Computed values

HfPt2Se5Te [P3m1, no. 156] ((0001)-plane biaxial strain: -0.75%) was studied in r²SCAN+rVV10, where its strain energy equals 1.266 meV atom⁻¹ and its average in-plane stress (σ_xx + σ_yy)/2 (tensile > 0) equals -1.188 GPa.

Pb2CdSnTe4 [R3m] (-0.5% uniaxial strain along [0001]) was studied in DFT (r2SCAN), where its strain energy equals 0.118 meV atom⁻¹ and its axial stress under uniaxial loading (tensile positive) equals -0.207 GPa.